First-principles data

DFT-PBEsol run on (0001) Zr3C2As2 surface [R-3m] finished: surface formation energy = 0.35 J m-2
DFT-r2SCAN run on (11-2) Ta3IrIn3Bi8SbO28 surface [P1] (remark: may be polar) finished: surface formation energy = 0.89 J m-2
DFT-r2SCAN run on (110) CoW2 surface [P42/mnm] finished: surface formation energy = 3.37 J m-2
r2SCAN+rVV10 run on (110) CdTl2GeTe4 surface [I-42m] finished: surface formation energy = 0.31 J m-2
DFT-r2SCAN run on (010) NbScSr2O6 surface [P21/c] finished: surface formation energy = 1.32 J m-2
DFT-r2SCAN run on (20-21) Mo2N surface [P63/mmc] (remark: perhaps lowered by a distortion) finished: surface formation energy = 2.73 J m-2
DFT-r2SCAN run on BaNi2P4 [Cccm], (100) surface, no spin finished: surface formation energy = 0.69 J m-2
r2SCAN+rVV10 run on (100) Tl3CsF4 surface [Pm] finished: surface formation energy = 0.19 J m-2
DFT-PBEsol run on Zr3Pd2N2 [R-3m], (0001) surface finished: surface formation energy = 1.03 J m-2
r2SCAN+rVV10 run on Ac2SbP [P63/mmc], (10-12) surface finished: surface formation energy = 1.00 J m-2
DFT-r2SCAN run on (10-12) Rh3Mg2Sc surface [P-3m1] finished: surface formation energy = 1.77 J m-2
r2SCAN+rVV10 run on (110) AlGaAg2Te4 surface [I-4] (remark: perhaps lowered by a distortion) finished: surface formation energy = 0.59 J m-2
r2SCAN+rVV10 run on (001) Nb3HfSe2 surface [Cm] finished: surface formation energy = 0.71 J m-2
DFT-r2SCAN run on (0001) Hg2Ta3Sc2C4 surface [P-3m1] finished: surface formation energy = 0.80 J m-2
DFT-r2SCAN run on (001) Ti20La3N30 surface [P2/m] finished: surface formation energy = 1.17 J m-2
DFT-r2SCAN run on Ti3AlGeSi4 [Cmc21], (011) surface finished: surface formation energy = 1.70 J m-2
DFT-PBEsol run on LiRhAl2 [Cmme], (110) surface finished: surface formation energy = 1.30 J m-2
DFT-PBEsol run on nickeline (NiAs), (10-12) facet, non-spin-polarized finished: surface formation energy = 1.10 J m-2
DFT-r2SCAN run on (001) Os2Mn surface [P2/m] finished: surface formation energy = 2.91 J m-2
DFT-r2SCAN run on (311) Zr2CO surface [Fd-3m] finished: surface formation energy = 2.04 J m-2
DFT-r2SCAN run on (10-12) Tc2Mo2C3 surface [P-6m2] finished: surface formation energy = 3.36 J m-2
DFT-r2SCAN run on (001) Cu4Nd3Ge4 surface [Immm] finished: surface formation energy = 1.42 J m-2
DFT-r2SCAN run on (110) IrSiP surface [Pmn21] finished: surface formation energy = 1.55 J m-2
DFT-r2SCAN run on (113) Ni2MoTa3 surface [Fmm2], non-spin-polarized finished: surface formation energy = 2.79 J m-2